At the r2SCAN+rVV10 shifted to the HSE06 gap level, NaAgCa2Br6 (R3) shows a zero-frequency electronic refractive index of 1.80, a high-frequency dielectric constant of 3.25, a refractive index n (λ = 589 nm) of 1.84, a long-wavelength refractive-index anisotropy of 0.005, a birefringence value (Δn) at λ = 589 nm of 0.005 and an Abbe no. of 33. According to r2SCAN+rVV10 shifted to the HSE06 gap, C17H10N2O4 (#2) has a zero-frequency electronic refractive index of 1.81, a high-frequency dielectric constant of 3.28, a refractive index n (λ = 589 nm) of 1.87, a long-wavelength refractive-index anisotropy of 0.265, a birefringence value (Δn) at λ = 589 nm of 0.294 and an Abbe no. of 18. At the r2SCAN+rVV10 shifted to the HSE06 gap level, AlSrLiSb2 (#156) shows a zero-frequency electronic refractive index of 3.27, a high-frequency dielectric constant of 10.7, a refractive index n (λ = 589 nm) of 3.87, a long-wavelength refractive-index anisotropy of 0.012, a birefringence value (Δn) at λ = 589 nm of 0.471 and an energy at which direct absorption first reaches 1 per micrometre of 0.88 eV. At the r2SCAN+U shifted to the HSE06 gap level, MoVSr4O8 (#12) shows a zero-frequency electronic refractive index of 2.40, a high-frequency dielectric constant of 5.77, a long-wavelength refractive-index anisotropy of 0.770, a birefringence value (Δn) at λ = 589 nm of 0.744, an energy at which direct absorption first reaches 1 per micrometre of 1.81 eV and a calculated blueshift of the absorption onset from the bandgap of 0.01 eV. According to r2SCAN+rVV10 shifted to the HSE06 gap, NpSr2KCl8 (#47) has a zero-frequency electronic refractive index of 1.70, a high-frequency dielectric constant of 2.87, a refractive index n (λ = 589 nm) of 1.72, a long-wavelength refractive-index anisotropy of 0.014, a birefringence value (Δn) at λ = 589 nm of 0.016 and an Abbe no. of 49. According to r2SCAN shifted to the HSE06 gap, PuSc2AgO8 (#12) has a zero-frequency electronic refractive index of 2.42, a high-frequency dielectric constant of 5.85, a refractive index n (λ = 589 nm) of 2.63, a long-wavelength refractive-index anisotropy of 0.473, a birefringence value (Δn) at λ = 589 nm of 0.643 and an energy at which direct absorption first reaches 1 per micrometre of 2.70 eV. At the r2SCAN+U shifted to the HSE06 gap level, Mn2CrP3O12 (#15) shows a zero-frequency electronic refractive index of 1.88, a high-frequency dielectric constant of 3.53, a refractive index n (λ = 589 nm) of 1.97, a long-wavelength refractive-index anisotropy of 0.073, a birefringence value (Δn) at λ = 589 nm of 0.077 and an energy at which direct absorption first reaches 1 per micrometre of 2.75 eV. At the r2SCAN+rVV10 shifted to the HSE06 gap level, CeNaRbCl6 (#163) shows a zero-frequency electronic refractive index of 1.69, a high-frequency dielectric constant of 2.86, a refractive index n (λ = 589 nm) of 1.75, a long-wavelength refractive-index anisotropy of 0.009, a birefringence value (Δn) at λ = 589 nm of 0.012 and an Abbe no. of 14. At the r2SCAN+rVV10 shifted to the HSE06 gap level, C5H3BrN2S (P21/c) shows a zero-frequency electronic refractive index of 1.92, a high-frequency dielectric constant of 3.70, a refractive index n (λ = 589 nm) of 1.99, a long-wavelength refractive-index anisotropy of 0.451, a birefringence value (Δn) at λ = 589 nm of 0.521 and an Abbe no. of 19. At the r2SCAN shifted to the HSE06 gap+SOC level, InBi3Te6 (#36) shows a zero-frequency electronic refractive index of 5.36, a high-frequency dielectric constant of 28.7, a refractive index n (λ = 589 nm) of 3.61, a long-wavelength refractive-index anisotropy of 0.959, a birefringence value (Δn) at λ = 589 nm of 0.355 and an energy at which direct absorption first reaches 1 per micrometre of 0.47 eV. According to r2SCAN+U shifted to the HSE06 gap, UKCl4 (#15) has a zero-frequency electronic refractive index of 2.59, a high-frequency dielectric constant of 6.73, a long-wavelength refractive-index anisotropy of 1.960, a birefringence value (Δn) at λ = 589 nm of 1.092, an energy at which direct absorption first reaches 1 per micrometre of 0.85 eV and a calculated blueshift of the absorption onset from the bandgap of 0.00 eV. At the r2SCAN shifted to the HSE06 gap level, neodymium oxyhydride (NdHO) (#129) shows a zero-frequency electronic refractive index of 2.09, a high-frequency dielectric constant of 4.35, a refractive index n (λ = 589 nm) of 2.15, a long-wavelength refractive-index anisotropy of 0.028, a birefringence value (Δn) at λ = 589 nm of 0.038 and an Abbe no. of 23.